First-principles data

crystal & space group & case & functional & result \\
\hline
MnGe(BO$_3$)$_2$ (10$\bar{1}$4) surface & R$\bar{3}$, no. 148 & terminated by O over O and B & r2SCAN+U & displacement of surface oxygen atoms away from the middle of the slab -0.11 Å \\
AgSnF$_5$ (100) surface & C2/c, no. 15 & terminated by F over F and AgSnF & r2SCAN & displacement of surface fluorine atoms away from the middle of the slab 0.09 Å \\